Computed values

## YMgNO [P4/mmm]
MACE-MPA-0 (machine-learned potential) results
remark: without LO-TO splitting
highest-frequency Γ mode without LO–TO splitting: 510 cm⁻¹

## NSe2O [P-1], at 0.5 GPa
Hartree-Fock results
calculated minimum direct band gap: 7.770 eV

## Te3SeO8 [Ama2]
PBEsol+D3(BJ) results
remark: doubtful: it includes the strain energy of another functional's geometry
mixing enthalpy with respect to P42/mbc SeO2 and P42/mbc TeO2: -2.443 meV atom⁻¹

## CSe [Pnma]
mBJ results
calculated E_g: 3.23 eV